{"compound": "cubic In₂O₃", "system": "Hf_In–Mg_In pair, charge +1, spin 1/2, on the In site with 6 O at a mean 2.18 Å and the In site with 6 O at a mean 2.19 Å, about C1 symmetry, nucleus: In with 6 O at 2.12 to 2.29 Å, 2.29 Å from the atom with the most spin", "method": "PBEsol on HSE06 geometries", "remark": "the isotropic part lacks core polarization", "¹¹⁵In isotropic hyperfine constant [MHz]": -53.1, "anisotropic ¹¹⁵In hyperfine interaction constant b (A∥ = a + 2b) [MHz]": -1.93}